PBEsol ΔSCF on r²SCAN+rVV10 geometries run on Pt(111) (clean surface), surface Pt atom (bonded to H and 9 Pt; 0.1 Å above the adsorbate-free surface's top heavy atom; one of 3 alike) beside the adsorbed product of the step NH3 → NH2* + H* (NH3 dissociates at a bond to H), at a coverage of 0.94/nm² (remark: the program warned about the relaxation's electronic state; the product may have lower forms) finished: Pt 4f7/2 core-level binding energy (CLBE, Fermi-level reference, aligned to one measured peak) = 70.84 eV, platinum 4f7/2 core-electron binding energy shift (ΔCEBE) from the same level in the substrate = -0.23 eV